Computed values

WC(10-10)/IrGe(001) / r2SCAN+rVV10 / separation work 3.12 J/m2 / smallest cross-interface atomic separation 1.92 Å / contact potential difference Φ(film) − Φ(substrate) 0.679 eV
film of AlN(0001)A on SrMg2N2(0001) / r2SCAN+rVV10 with HSE06 band edges / valence-band edge of the film above that of the substrate -1.85 eV / conduction-band edge of the film above that of the substrate 0.847 eV
NdMg2(111)/MgS(100) / r2SCAN+rVV10 / smallest cross-interface atomic separation 2.76 Å / potential step due to the interface dipole 0.232 eV
V2MnFe in Fm-3m, without spin polarization / DFT (r2SCAN) / volumetric mass density 7.65 g/cm3 / crystal binding energy relative to isolated atoms 4.33 eV atom⁻¹ / total DOS at the Fermi energy 1.062 per eV per atom
Ba3TiO4(O2) in R3c / DFT (r2SCAN) / in-plane strain for the best match to the Si(111) substrate without symmetry breaking 4.4 % / minimal coincident interface area (MCIA) with Si(111) at 2% tolerance 103 Å² / in-plane strain for the best simple symmetry-conserving match to the silicon (111) substrate 4.4 % / in-plane strain for the best simple epitaxial match to the silicon (111) substrate 4.4 %
SrS(100)/tetragonal GeO2(100), fit 3 / r2SCAN+rVV10 / separation work 0.357 J/m2 / smallest cross-interface atomic separation 3.03 Å / potential step due to the interface dipole -0.877 eV
CaMg2Sb2(10-11)/Ta2O5(100) / r2SCAN+rVV10 / separation work 0.919 J/m2 / smallest cross-interface atomic separation 2.06 Å / potential step due to the interface dipole -0.688 eV
film of LiCl(100) on Sr3BiN(110), fit 2 / r2SCAN+rVV10 with HSE06 band edges / valence-band edge of the film above that of the substrate -5.03 eV / conduction-band edge of the film above that of the substrate 2.14 eV
AgTaO3/NaSbO3 heterojunction on a (001) CaTiO3 substrate / a dielectric-dependent hybrid + spin-orbit coupling / valence-band edge of the first layer above that of the second layer 1.87 eV / calculated energy gap of the first layer 2.93 eV / calculated energy gap of the second layer 3.93 eV
CaAg(111) contact to AlSb(110) / r2SCAN+rVV10 with HSE06 band edges (remark: this method failed a lab check: a barrier's change between two metals on one substrate) / φBn 0.779 eV / φBp 0.775 eV
Nb in contact with ZnS(110) / r2SCAN with HSE06 band edges (remark: this method failed a lab check: a barrier's change between two contacts on one III–V crystal; this method failed a lab check: a barrier's change between two nitrides or other such compounds on Si or Ge) / φBn 1.11 eV / φBp 2.25 eV
Na3CuTa4O12 in P-4m2, (211) surface / DFT (r2SCAN) (remark: perhaps lowered by a distortion) / specific surface energy 1.4 J/m2
LiGe2N3 in Cmc21 / DFT (r2SCAN) / volumetric mass density 4.83 g/cm3 / formation energy with respect to competing phases -121 meV atom⁻¹ / crystal binding energy relative to isolated atoms 4.38 eV atom⁻¹
film of SrO(100) on LaOS(110) / r2SCAN+rVV10 with HSE06 band edges / valence-band edge of the film above that of the substrate -1.34 eV / conduction-band edge of the film above that of the substrate 0.921 eV
Fm-3m Al(100) on Fm-3m BaS(100) / r2SCAN+rVV10 (remark: this method failed a lab check: work of separation) / separation work 0.564 J/m2
Hf3N in R-3m / DFT (r2SCAN) / formation energy -1.0 eV atom⁻¹